HSE06 predicts that C14 Laves phase ScTc2 (P63/mmc) has an electronic density of states near the Fermi level (within about 0.4 eV) of 0.681 states/eV per atom.
PET-OMat-S (machine-learned potential) predicts that Sn_Al in Nb₂Cr₃Al (R3̄m) (1 of 4 replaced) has a ΔE_sub of 1.1 eV.
r²SCAN gives MoW₃Cr₂Pd₂N₂ (Fmmm) an average distance from W to its 2 nearest neighbors of 2.037 Å.
AM05 predicts that Bi substituting for Sn (site 2 of 2) in CdSn3Se4 (P4/mmm) (1 in 12) has an electronic density of states near the Fermi level (within about 0.4 eV) of 0.170 states/eV per atom.